Computed values

Q: What does r2SCAN give for TlLaSe2 (R-3m)?
A: The clamped-ion permittivity ε∞ computed with the r2SCAN functional is 7.02.

Q: What does r2SCAN+rVV10 give for KSbSe2 (#166)?
A: The formation energy per atom is -0.79 eV atom⁻¹.

Q: What does r2SCAN+rVV10 give for Cs2I6LiY (#225)?
A: The shear modulus G is 10 GPa and the Young's modulus E is 25 GPa.

Q: What does r2SCAN give for Cr3Ge (Pm-3n)?
A: The magnetic moment per atom is 0.00 Bohr magnetons per atom.